Computed values

Calculations on V2Au in Fmmm with vdW-DF-cx yield a near-Fermi-level density of states (DOS, window half-width ≈ 0.4 eV) of 0.900 states/eV per atom.